Simulation summary

crystal, space group, system, functional, substitutional energy [eV]
Ti2V5W5, P3m1, "Ta at the vanadium position (next to 2 Ti, 3 V and 9 W), 1 in every 15 substituted", HSE, -0.04
Hg4SSe3, Pmn21, "Te at the Se position (site 2 of 2), 1 in every 12 substituted", r²SCAN, 0.19